A Zn atom (bonded to 4 O at 1.98 to 2.00 Å) in amorphous InGaZnO₄ generated with a cooling rate of 3 K/ps (non-defective cell, melt-quench realization 7) was studied in HSE06 on r²SCAN geometries (remark: such values missed their lab check; a learned potential made the glass), where its zinc-67 quadrupolar coupling C_Q equals -14.0 MHz.

The reaction Ru(tmm)(CO)3 → Ru(tmm)(CO)2* + CO (Ru(tmm)(CO)3 = tricarbonyl(trimethylenemethane)ruthenium) at a full inhibitor layer of butanoic acid (bound by nPrCOOH + OH* → C4H7O2* + H2O; 3.4 per nm²), less one molecule per cell, on amorphous SiO₂ with 4.1 OH/nm² (1.45 nm² of surface per supercell) was studied in rev-vdW-DF2//r²SCAN+rVV10 (remark: not checked against measurements; an unconfirmed saddle; one patch of a glass that a learned potential made; the slab has a lower form), where its saddle-point energy relative to the isolated reactants equals 1.14 eV, its energy barrier with respect to the adsorbed state equals 1.69 eV and its E_TS(inhibited) − E_TS(uninhibited), each at its best site equals 0.06 eV.

Within r²SCAN, O-site C in baddeleyite-type hafnia (O sublattice position coordinated by 3 Hf atoms, mean separation 2.08 Å, total spin magnetization 0 μB (charge state +2), 1 μB (charge state +1), metastable state of the +2 defect) (remark: one charge is never the lowest (negative U); the spin is unsure; a lower electronic state was found; this method missed its lab check) is found to have a double donor level (2+/+) above E_v of 1.92 eV and a double donor level (2+/+) below E_c of 2.67 eV.

An inhibitor layer of ethanethiol (bound by EtSH → C2H5S* + ½ H2) on clean (0001) facet of Ru (1.57 nm² of surface per supercell) was studied in optB88-vdW//r²SCAN+rVV10 (remark: r2SCAN+rVV10 missed its lab check on layers' densities and losses), where its differential reaction energy per molecule between coverages of 4.4 and 5.1 nm⁻² equals -1.60 eV, its differential reaction energy per molecule between coverages of 5.1 and 5.7 nm⁻² equals -1.49 eV, its differential reaction energy per molecule between coverages of 5.7 and 6.3 nm⁻² equals -0.90 eV and its differential reaction energy per molecule between coverages of 6.3 and 7 nm⁻² equals -0.34 eV.

Within r²SCAN, a pair made of H at an interstitial site and Si-site Al in 4H-silicon carbide (4H polytype, charge 0, Cs symmetry, local vibrational mode: the highest of 4, mainly a stretch of C-H) is found to have a fraction of the mode's kinetic energy localized on the defect's H atom of 0.93, a fractional contribution to the mode kinetic energy from a C neighbour 1.10 Å away from the H of the defect of 0.07 and a polar angle θ of the displacement relative to c (defect H) of 23 degrees.